| Compound | Space group | Functional | Remark | Formation energy from the elements [eV/atom] |
|---|---|---|---|---|
| V<sub>5</sub>Al | Cmmm | r2SCAN+D3(BJ)-ATM | - | -0.1 |
| Zr<sub>2</sub>TaS<sub>6</sub> | C2/m | r2SCAN | doubtful: it includes the strain energy of another functional's geometry | -1.6 |
| PdGaF6 | P-1 | MS-PBEl | doubtful: it includes the strain energy of another functional's geometry | -1.8 |
| MgHg<sub>4</sub>SeTe<sub>4</sub> | Imm2 | MACE-MPA-0 (machine-learned potential) | - | -0.4 |
| YScPd | Pnma | PBEsol | - | -0.6 |
| Y<sub>4</sub>RhNi | C2/c | HSE06 | doubtful: it includes the strain energy of another functional's geometry | -0.5 |
| Pd<sub>3</sub>CuIn<sub>2</sub> | P4/mmm | PET-OMat-S (machine-learned potential) | - | -0.4 |
| monoclinic Mo2ReSe6 | Cm, No. 8 | r2SCAN+D3(BJ) | - | -0.5 |
| HfZr<sub>2</sub>MoC<sub>4</sub> | R3m | PBEsol | - | -0.7 |
| YCoNi<sub>3</sub>Sn<sub>6</sub> | Cm | PBEsol | - | -0.3 |
| SnPb4HgSe6 | C2 | r2SCAN | - | -0.5 |
| RhNi3Si2 | Pmc21 | r2SCAN | - | -0.6 |
| BaPdSn<sub>3</sub> | I4mm | BEEF-vdW | doubtful: it includes the strain energy of another functional's geometry | -0.6 |
| Sc<sub>2</sub>Cu<sub>2</sub>Zn<sub>3</sub> | C2/m | PET-OMat-S (machine-learned potential) | - | -0.3 |
| TaCuGe | Pnma | PBEsol | - | -0.2 |
| KAgSe | P4/nmm | HSE06 | - | -0.8 |
| HfMn2P2 | I4/mmm | PET-OMat-S (machine-learned potential) | - | -0.8 |
| ScZrSe<sub>3</sub> | P-6c2 | r2SCAN | - | -1.7 |
| ullmannite-type IrSbSe | P213 | PBEsol | - | -0.5 |
| Ga<sub>2</sub>Al<sub>3</sub>As<sub>5</sub> | Cm | PET-OMAD-S (machine-learned potential) | - | -0.4 |
| La<sub>4</sub>PdSeSO | P-1 | r2SCAN | doubtful: it includes the strain energy of another functional's geometry | -2.0 |
| MnAu<sub>6</sub>Cd<sub>2</sub> | C2/m | PBEsol | not the ground state | -0.1 |
| La<sub>2</sub>AgAuGa<sub>4</sub> | Amm2 | PET-OMat-S (machine-learned potential) | - | -0.6 |
| SrAg<sub>2</sub>GeSi | I4mm | r2SCAN | - | -0.3 |
| Zr<sub>3</sub>Pt<sub>2</sub>NiAl<sub>3</sub> | P-62m | LDA | doubtful: it includes the strain energy of another functional's geometry | -0.9 |
| Ti<sub>2</sub>Ge | I4/mcm | WC | doubtful: it includes the strain energy of another functional's geometry | -0.6 |
| AlInO<sub>3</sub> | C2/m | PBEsol+D3 | doubtful: it includes the strain energy of another functional's geometry | -2.4 |
| WMo4S10 | Cm | rVV10 | - | -1.0 |
| MgScRhPt | P-42m | HSE06 | - | -1.1 |
| V<sub>9</sub>Te<sub>8</sub> | P1 | HSE06 | doubtful: it includes the strain energy of another functional's geometry | -0.4 |
| PdAu<sub>5</sub>In<sub>2</sub> | Pbam | PET-MAD-S 1.6 (machine-learned potential) | - | -0.2 |
| PtAgCu<sub>2</sub> | R-3m | PBEsol | - | 0.0 |